Task: estimate the r²SCAN result for a neutral Si vacancy (site 1 of 6) in SnSi3Ge4 in Pm (32-atom cell).
Answer: average outward displacement of the defect's nearest neighbors -0.161 Å and maximum host-atom displacement 0.463 Å

Task: estimate the r²SCAN result for neutral Pd_Au in orthorhombic AuPd5Fe2 in Pbam, No. 55 (cell size N_atoms = 32).
Answer: average outward displacement of the defect's nearest neighbors -0.027 Å and maximum host-atom displacement 0.057 Å